Experiment gives K2Sn2O3 (R-3m) a density of 3.98 g/cm³ (rhombohedral). When rhombohedral K2Sn2O3 is calculated with r2SCAN+rVV10, the crystal density is 4.16 g/cc, the formation energy ΔE_cp relative to the most competing phases is 8 meV/atom and the crystal binding energy relative to isolated atoms is 4.10 eV/atom.